DFT results

r²SCAN+rVV10 gives SbS2 in P21 a cell volume per atom of 24.1 Å³ per atom.